Relaxed structures from a DFT study of Fe on Ga's site at the Ga core of the 30° Shockley partial in GaSb (F-43m)

They can include metastable forms and reference structures, such as a clean host or a free molecule. Learned potentials proposed many of the starting structures, and made any amorphous part.

The defect in the dipole's cell (FeGa287Sb288, charge -1, net moment 4 μB), relaxed in r2SCAN:
576
Lattice="23.1983 -21.2788 1.0439 21.9976 21.2788 -0.9209 0 0 17.3492" pbc="T T T"
Sb 13.518 10.192 -0.399
Ga 16.044 11.071 -0.255
Ga 31.076 11.063 -0.312
Sb 18.607 6.639 -0.2
Sb 26.133 6.62 -0.165
Ga 21.119 7.513 -0.164
Ga 28.628 7.5 -0.222
Sb 21.088 10.167 -0.177
Sb 28.594 10.152 -0.226
Ga 23.594 11.046 -0.171
Sb 16.066 13.735 -0.239
Ga 26.092 14.587 -0.163
Ga 18.675 3.986 -0.128
Ga 26.207 3.967 -0.107
Sb 23.593 13.702 -0.133
Ga 18.592 14.602 -0.144
Sb 26.12 17.243 -0.083
Ga 23.833 0.429 0.049
Sb 18.671 17.258 -0.047
Ga 21.186 18.152 -0.019
Sb 14.02 -0.48 0.149
Ga 16.463 0.452 0.056
Ga 14.037 -3.143 0.304
Ga 29.069 -3.101 0.254
Sb 34.249 -3.865 0.406
Ga 11.609 -6.827 0.503
Ga 34.22 -6.549 0.514
Sb 11.628 -4.213 0.51
Sb 9.079 -7.583 0.642
Ga 6.607 -3.131 0.774
Ga 36.821 -3.045 0.894
Sb 6.65 -0.453 0.936
Ga 4.213 0.48 1.049
Sb 44.597 -0.458 1.187
Ga 42.118 0.445 1.246
Sb 4.566 3.122 1.307
Sb 36.951 -0.395 1.41
Ga 7.121 3.991 1.375
Sb 7.181 6.653 1.476
Ga 37.318 4.063 1.636
Sb 37.353 6.7 1.667
Ga 9.718 7.507 1.688
Ga 12.26 11.108 1.745
Sb 12.361 3.048 1.829
Sb 34.836 3.216 1.83
Ga 32.363 7.563 1.802
Sb 32.342 10.202 1.829
Ga 14.868 3.981 1.945
Sb 14.813 6.641 1.857
Sb 29.89 6.63 1.938
Sb 17.312 10.181 1.927
Sb 10.369 -0.673 2.006
Ga 29.954 3.973 2.003
Sb 22.377 6.624 2.014
Ga 17.332 7.522 1.952
Ga 24.879 7.502 2.005
Sb 24.845 10.156 1.994
Ga 27.343 11.035 1.952
Ga 19.829 11.055 1.989
Sb 19.841 13.712 2.027
Sb 27.333 13.687 1.986
Ga 22.351 14.595 2.048
Sb 32.529 -0.439 2.13
Sb 19.945 3.091 2.064
Sb 27.467 3.084 2.065
Ga 22.448 3.97 2.076
Sb 22.408 17.252 2.142
Ga 24.911 18.15 2.117
Sb 25.135 -0.456 2.208
Ga 20.099 0.442 2.239
Ga 27.629 0.43 2.165
Sb 17.611 -0.448 2.287
Ga 12.737 0.44 2.261
Sb 20.265 -18.167 2.389
Ga 22.765 -17.267 2.353
Sb 22.833 -14.611 2.431
Ga 25.343 -13.725 2.441
Ga 22.83 -6.641 2.437
Sb 22.77 -3.987 2.367
Ga 17.753 -3.102 2.393
Ga 25.274 -3.108 2.369
Ga 17.849 -13.708 2.499
Sb 17.853 -11.058 2.523
Sb 25.37 -11.066 2.471
Ga 20.35 -10.176 2.474
Ga 27.885 -10.185 2.515
Sb 20.328 -7.523 2.455
Sb 27.88 -7.526 2.487
Ga 15.313 -6.661 2.537
Sb 15.272 -4.006 2.482
Sb 30.361 -3.977 2.466
Ga 32.88 -3.06 2.506
Ga 30.398 -6.637 2.564
Ga 10.337 -3.262 2.616
Sb 32.944 -11.092 2.679
Ga 12.849 -10.221 2.664
Sb 12.834 -7.579 2.696
Sb 35.481 -7.492 2.725
Ga 34.826 0.696 2.657
Ga 7.826 -6.715 2.828
Sb 7.842 -4.071 2.888
Ga 38.017 -6.645 2.971
Ga 8.111 0.454 2.995
Sb 38.069 -3.985 3.068
Ga 40.619 -3.13 3.172
Sb 3.05 -0.46 3.223
Ga 0.575 0.453 3.29
Sb 40.893 -0.473 3.406
Ga 38.423 0.386 3.513
Sb 8.432 3.07 3.529
Sb 38.54 3.082 3.742
Ga 10.999 3.888 3.921
Sb 10.996 6.578 3.89
Ga 36.111 7.561 3.854
Sb 13.518 10.184 3.944
Ga 33.63 4.165 3.989
Sb 33.591 6.774 3.983
Ga 13.517 7.507 4
Ga 31.094 11.053 4.024
Sb 18.601 6.629 4.136
Ga 28.639 7.513 4.112
Sb 28.6 10.165 4.11
Ga 16.042 11.064 4.085
Sb 16.06 13.728 4.114
Sb 16.152 3.092 4.158
Sb 31.213 3.086 4.158
Ga 18.669 3.974 4.212
Ga 26.209 3.966 4.228
Sb 26.144 6.622 4.17
Ga 21.113 7.508 4.174
Sb 21.089 10.164 4.159
Ga 23.596 11.047 4.166
Sb 23.605 13.705 4.203
Ga 18.585 14.597 4.2
Ga 26.109 14.593 4.173
Ga 31.285 0.402 4.31
Sb 23.716 3.086 4.255
Sb 18.64 17.254 4.304
Sb 26.16 17.253 4.253
Ga 21.158 18.149 4.323
Sb 21.396 -0.45 4.394
Sb 28.811 -0.458 4.389
Ga 16.294 0.448 4.425
Ga 23.883 0.435 4.37
Sb 23.998 -18.161 4.515
Ga 26.519 -17.261 4.528
Ga 21.507 -3.103 4.525
Sb 13.793 -0.475 4.543
Ga 19.021 -17.274 4.576
Sb 19.083 -14.616 4.648
Sb 26.595 -14.605 4.614
Ga 21.582 -13.726 4.609
Sb 21.598 -11.068 4.639
Ga 24.105 -10.184 4.636
Sb 24.088 -7.528 4.615
Ga 26.6 -6.651 4.64
Ga 19.075 -6.644 4.625
Sb 19.016 -3.991 4.559
Sb 26.546 -3.996 4.56
Ga 14.009 -3.124 4.645
Ga 29.057 -3.104 4.599
Ga 29.119 -13.723 4.678
Sb 29.158 -11.059 4.699
Ga 16.604 -10.182 4.703
Sb 16.582 -7.532 4.691
Sb 14.118 -11.085 4.8
Ga 31.684 -10.174 4.82
Sb 31.701 -7.498 4.761
Ga 11.547 -6.651 4.85
Sb 34.249 -3.878 4.758
Ga 34.225 -6.563 4.859
Sb 11.523 -3.981 4.863
Sb 9.073 -7.577 4.98
Ga 6.67 -3.144 5.106
Ga 36.823 -3.085 5.243
Sb 6.916 -0.477 5.212
Ga 34.902 0.693 5.172
Ga 4.415 0.452 5.34
Sb 44.509 -0.46 5.558
Ga 42.028 0.443 5.643
Sb 4.594 3.11 5.634
Sb 37.184 -0.467 5.702
Ga 7.136 3.982 5.693
Sb 7.191 6.646 5.801
Ga 37.346 4.054 5.928
Sb 37.363 6.693 5.998
Ga 9.723 7.503 6.019
Sb 34.876 3.192 6.079
Ga 12.258 11.104 6.085
Sb 12.322 3.028 6.186
Sb 14.8 6.621 6.201
Ga 32.356 7.57 6.187
Sb 32.34 10.207 6.189
Ga 14.848 3.956 6.291
Ga 29.944 3.977 6.306
Sb 22.379 6.624 6.349
Sb 29.883 6.634 6.277
Ga 17.324 7.505 6.288
Ga 24.881 7.501 6.338
Sb 17.311 10.163 6.261
Sb 24.843 10.154 6.331
Ga 19.828 11.046 6.324
Ga 27.341 11.03 6.291
Sb 27.327 13.681 6.331
Sb 32.75 -0.383 6.414
Sb 19.95 3.092 6.4
Sb 27.46 3.084 6.405
Ga 22.452 3.971 6.413
Sb 19.845 13.704 6.361
Ga 22.355 14.593 6.379
Ga 24.916 18.154 6.439
Ga 20.126 0.443 6.536
Sb 22.41 17.251 6.467
Sb 17.645 -0.453 6.557
Sb 25.099 -0.459 6.574
Ga 27.581 0.43 6.55
Sb 20.245 -18.169 6.732
Ga 22.752 -17.268 6.696
Sb 22.763 -3.99 6.707
Ga 17.756 -3.106 6.718
Ga 25.264 -3.111 6.706
Sb 22.825 -14.611 6.772
Ga 17.854 -13.708 6.831
Ga 25.335 -13.718 6.781
Sb 25.368 -11.06 6.808
Ga 20.35 -10.177 6.814
Sb 20.324 -7.524 6.798
Sb 27.887 -7.517 6.824
Ga 22.825 -6.644 6.778
Sb 15.276 -4.011 6.802
Sb 30.378 -3.958 6.8
Ga 12.568 0.423 6.763
Sb 17.853 -11.058 6.863
Ga 27.886 -10.178 6.856
Ga 15.32 -6.664 6.862
Ga 30.409 -6.623 6.902
Ga 32.9 -3.022 6.851
Sb 32.944 -11.096 7.016
Ga 12.849 -10.224 6.967
Sb 12.838 -7.583 6.961
Sb 35.472 -7.498 7.075
Ga 10.307 -3.258 7.142
Ga 7.819 -6.726 7.173
Ga 38.006 -6.651 7.326
Sb 7.819 -4.086 7.263
Sb 38.039 -3.991 7.437
Ga 40.583 -3.123 7.527
Sb 3.104 -0.453 7.483
Ga 7.937 0.479 7.501
Ga 0.625 0.452 7.57
Sb 10.29 -0.666 7.753
Sb 40.762 -0.457 7.805
Sb 8.393 3.091 7.886
Ga 38.27 0.469 7.969
Sb 38.508 3.133 8.096
Sb 10.985 6.583 8.232
Ga 36.11 7.561 8.187
Ga 10.976 3.899 8.271
Ga 33.648 3.998 8.305
Sb 33.627 6.658 8.309
Ga 13.51 7.507 8.339
Sb 13.516 10.182 8.283
Sb 28.593 10.152 8.449
Ga 16.046 11.049 8.417
Ga 31.076 11.063 8.364
Sb 16.072 13.705 8.444
Sb 16.171 3.09 8.495
Sb 31.18 3.111 8.485
Ga 18.675 3.986 8.547
Sb 18.607 6.639 8.476
Sb 26.132 6.62 8.511
Ga 21.118 7.513 8.511
Ga 28.627 7.5 8.454
Sb 21.087 10.167 8.499
Ga 23.594 11.046 8.504
Sb 23.593 13.702 8.544
Ga 18.589 14.595 8.53
Ga 26.092 14.586 8.512
Ga 31.419 0.467 8.57
Sb 23.711 3.082 8.595
Ga 26.206 3.967 8.569
Sb 26.12 17.243 8.593
Sb 18.647 17.252 8.634
Sb 21.341 -0.451 8.745
Sb 28.919 -0.45 8.688
Ga 23.832 0.429 8.724
Ga 16.463 0.452 8.731
Ga 21.169 18.148 8.653
Sb 24.008 -18.164 8.844
Sb 14.02 -0.48 8.824
Ga 19.014 -17.275 8.925
Ga 26.527 -17.266 8.853
Sb 26.599 -14.609 8.942
Ga 21.577 -13.727 8.95
Sb 19.002 -3.988 8.899
Sb 26.545 -3.989 8.891
Ga 21.496 -3.103 8.864
Ga 29.054 -3.102 8.925
Sb 19.076 -14.616 8.989
Ga 29.124 -13.735 9.009
Sb 21.6 -11.069 8.977
Sb 29.157 -11.069 9.034
Ga 16.592 -10.187 9.041
Ga 24.105 -10.183 8.974
Sb 16.566 -7.534 9.032
Sb 24.092 -7.527 8.951
Ga 19.06 -6.643 8.965
Ga 26.603 -6.646 8.975
Ga 14.037 -3.143 8.979
Sb 14.095 -11.067 9.136
Sb 31.693 -7.502 9.101
Sb 34.226 -3.875 9.109
Ga 31.681 -10.178 9.157
Ga 11.609 -6.826 9.178
Ga 34.214 -6.559 9.207
Sb 11.629 -4.213 9.185
Sb 9.079 -7.583 9.317
Ga 6.607 -3.131 9.45
Ga 36.794 -3.075 9.631
Sb 6.649 -0.453 9.611
Ga 4.212 0.478 9.724
Sb 44.588 -0.463 9.862
Ga 42.107 0.434 9.938
Sb 4.565 3.12 9.982
Ga 7.12 3.989 10.049
Sb 36.955 -0.421 10.115
Sb 7.178 6.65 10.152
Ga 37.317 4.047 10.308
Sb 37.353 6.688 10.338
Ga 9.715 7.504 10.363
Ga 12.255 11.107 10.422
Sb 12.361 3.048 10.505
Sb 34.836 3.197 10.506
Sb 14.812 6.64 10.534
Ga 32.364 7.559 10.476
Sb 32.342 10.2 10.503
Ga 14.868 3.981 10.621
Sb 29.89 6.631 10.612
Ga 17.331 7.523 10.629
Sb 17.31 10.18 10.608
Ga 27.342 11.035 10.626
Sb 10.368 -0.673 10.68
Sb 19.945 3.092 10.74
Sb 27.468 3.083 10.739
Ga 29.954 3.974 10.68
Sb 22.376 6.624 10.689
Ga 24.879 7.503 10.68
Sb 24.843 10.156 10.669
Ga 19.826 11.057 10.664
Sb 19.836 13.714 10.706
Sb 27.332 13.687 10.661
Ga 22.347 14.595 10.723
Sb 32.534 -0.458 10.813
Ga 27.629 0.428 10.842
Ga 22.448 3.971 10.751
Sb 22.399 17.252 10.814
Ga 24.904 18.149 10.789
Sb 25.134 -0.456 10.883
Ga 12.736 0.441 10.936
Ga 20.099 0.443 10.915
Ga 22.759 -17.272 11.028
Sb 22.768 -3.988 11.041
Ga 25.271 -3.109 11.043
Sb 17.611 -0.448 10.961
Sb 20.258 -18.175 11.066
Sb 22.829 -14.616 11.106
Ga 25.339 -13.729 11.116
Sb 25.364 -11.071 11.145
Ga 20.349 -10.178 11.148
Sb 20.327 -7.525 11.129
Ga 22.829 -6.642 11.111
Sb 30.331 -3.987 11.129
Ga 17.754 -3.102 11.068
Ga 17.846 -13.712 11.174
Sb 17.851 -11.061 11.197
Ga 27.879 -10.191 11.19
Sb 27.869 -7.533 11.16
Ga 15.314 -6.661 11.211
Ga 30.383 -6.644 11.24
Sb 15.273 -4.006 11.157
Ga 32.841 -3.09 11.216
Ga 12.849 -10.221 11.338
Ga 10.337 -3.262 11.291
Sb 32.941 -11.097 11.355
Sb 12.835 -7.579 11.37
Sb 35.48 -7.498 11.409
Ga 34.83 0.681 11.359
Ga 7.825 -6.715 11.503
Ga 38.02 -6.636 11.63
Sb 7.842 -4.071 11.563
Ga 8.111 0.454 11.669
Sb 38.013 -4.001 11.81
Ga 40.564 -3.151 11.852
Sb 3.047 -0.46 11.897
Ga 0.571 0.449 11.966
Sb 40.879 -0.49 12.09
Ga 38.412 0.378 12.237
Sb 8.432 3.07 12.204
Sb 38.54 3.081 12.42
Ga 36.112 7.558 12.525
Ga 10.999 3.889 12.596
Sb 10.996 6.579 12.565
Sb 13.518 10.188 12.62
Ga 33.633 4.16 12.662
Sb 33.593 6.77 12.656
Ga 13.516 7.511 12.676
Ga 31.095 11.052 12.697
Sb 16.152 3.093 12.834
Sb 31.213 3.085 12.831
Sb 18.6 6.632 12.814
Sb 26.144 6.622 12.845
Ga 21.112 7.511 12.85
Ga 28.638 7.513 12.787
Sb 21.087 10.167 12.834
Sb 28.6 10.165 12.785
Ga 23.594 11.049 12.841
Ga 16.04 11.077 12.763
Sb 16.05 13.739 12.79
Ga 26.106 14.593 12.847
Sb 23.717 3.085 12.929
Ga 18.668 3.976 12.888
Ga 26.21 3.966 12.903
Sb 23.602 13.707 12.878
Ga 18.574 14.606 12.877
Sb 26.156 17.253 12.925
Ga 23.884 0.434 13.045
Ga 31.29 0.402 12.984
Sb 18.627 17.262 12.982
Ga 21.146 18.147 12.995
Sb 21.396 -0.45 13.069
Sb 28.815 -0.46 13.063
Ga 16.295 0.448 13.1
Sb 23.995 -18.165 13.19
Ga 26.515 -17.264 13.202
Sb 19.018 -3.991 13.234
Sb 26.541 -3.997 13.236
Ga 21.51 -3.103 13.201
Sb 13.793 -0.474 13.219
Ga 19.018 -17.273 13.253
Sb 19.083 -14.615 13.323
Sb 26.591 -14.608 13.288
Ga 21.581 -13.725 13.284
Sb 21.598 -11.067 13.314
Ga 24.103 -10.184 13.311
Sb 24.087 -7.529 13.29
Ga 26.598 -6.652 13.315
Ga 19.075 -6.644 13.3
Ga 14.01 -3.124 13.32
Ga 29.051 -3.108 13.272
Ga 29.114 -13.728 13.353
Sb 29.151 -11.066 13.373
Ga 16.604 -10.182 13.377
Sb 16.582 -7.532 13.365
Sb 31.688 -7.512 13.431
Sb 34.255 -3.875 13.391
Sb 14.119 -11.087 13.472
Ga 31.675 -10.182 13.494
Ga 11.547 -6.652 13.524
Ga 34.194 -6.542 13.52
Sb 11.523 -3.981 13.537
Sb 9.073 -7.577 13.654
Ga 6.667 -3.143 13.78
Fe 36.745 -3.045 13.903
Sb 6.916 -0.477 13.887
Ga 34.938 0.69 13.876
Ga 4.415 0.452 14.014
Sb 44.507 -0.462 14.235
Ga 42.024 0.436 14.321
Sb 4.594 3.11 14.308
Sb 37.199 -0.497 14.429
Ga 7.136 3.984 14.368
Sb 7.192 6.648 14.476
Ga 37.347 4.061 14.601
Sb 37.363 6.699 14.671
Ga 9.725 7.509 14.693
Sb 34.876 3.198 14.758
Ga 12.259 11.127 14.755
Sb 12.322 3.029 14.861
Sb 14.8 6.624 14.876
Ga 32.357 7.57 14.858
Sb 17.308 10.173 14.939
Sb 32.341 10.207 14.862
Ga 14.848 3.958 14.966
Ga 29.946 3.978 14.979
Sb 22.379 6.624 15.023
Sb 29.884 6.634 14.951
Ga 17.322 7.513 14.966
Ga 24.881 7.501 15.012
Sb 24.843 10.154 15.005
Ga 27.341 11.031 14.966
Ga 19.826 11.051 15
Sb 19.842 13.708 15.034
Sb 27.326 13.681 15.005
Sb 32.757 -0.386 15.081
Sb 19.951 3.092 15.075
Sb 27.461 3.083 15.08
Ga 22.452 3.971 15.087
Ga 22.352 14.595 15.055
Sb 22.409 17.253 15.137
Ga 24.915 18.155 15.112
Sb 17.645 -0.453 15.232
Sb 25.1 -0.459 15.249
Ga 20.126 0.443 15.21
Ga 27.582 0.428 15.222
Sb 20.245 -18.171 15.406
Ga 22.75 -17.268 15.37
Sb 22.826 -14.611 15.446
Sb 22.766 -3.989 15.385
Ga 17.757 -3.106 15.392
Ga 25.268 -3.111 15.385
Ga 12.568 0.424 15.438
Ga 17.854 -13.704 15.505
Ga 25.335 -13.718 15.456
Sb 17.854 -11.055 15.538
Sb 25.368 -11.06 15.483
Ga 20.351 -10.175 15.489
Ga 27.885 -10.178 15.53
Sb 20.326 -7.522 15.474
Sb 27.886 -7.518 15.499
Ga 15.32 -6.665 15.536
Ga 22.827 -6.643 15.454
Sb 15.276 -4.011 15.476
Sb 30.377 -3.958 15.472
Ga 32.904 -3.034 15.482
Ga 12.85 -10.225 15.639
Sb 12.838 -7.584 15.634
Ga 30.407 -6.622 15.571
Sb 32.948 -11.091 15.688
Sb 35.478 -7.474 15.729
Ga 7.819 -6.726 15.847
Ga 10.306 -3.258 15.816
Sb 7.818 -4.086 15.936
Ga 38.005 -6.582 15.993
Sb 38.034 -3.918 16.033
Ga 40.568 -3.125 16.219
Sb 3.107 -0.453 16.158
Ga 0.629 0.453 16.241
Ga 7.937 0.481 16.175
Sb 10.29 -0.665 16.428
Sb 40.757 -0.45 16.484
Ga 38.274 0.526 16.617
Sb 8.393 3.093 16.56
Sb 38.518 3.17 16.777
Ga 10.977 3.901 16.945
Sb 10.986 6.587 16.906
Ga 36.11 7.565 16.86
Ga 33.646 4.008 16.976
Sb 33.626 6.665 16.984
Ga 13.51 7.514 17.012
Ga 31.417 0.466 17.222
Sb 16.172 3.09 17.169
Sb 31.181 3.112 17.158
Sb 23.712 3.082 17.269
Sb 21.342 -0.451 17.419
Sb 28.919 -0.449 17.361
Sb 24.009 -18.162 17.516
Ga 26.529 -17.264 17.527
Ga 21.497 -3.103 17.539
Ga 19.025 -17.261 17.597
Sb 26.601 -14.606 17.616
Ga 21.582 -13.72 17.624
Ga 24.109 -10.179 17.65
Sb 24.097 -7.523 17.627
Ga 19.061 -6.642 17.64
Sb 19.003 -3.988 17.574
Sb 26.555 -3.986 17.571
Sb 19.082 -14.604 17.663
Ga 29.127 -13.732 17.683
Sb 21.603 -11.063 17.652
Sb 29.16 -11.065 17.708
Ga 16.593 -10.185 17.716
Sb 16.566 -7.533 17.706
Ga 26.608 -6.643 17.651
Sb 14.095 -11.064 17.811
Ga 31.684 -10.173 17.828
Sb 31.699 -7.496 17.772
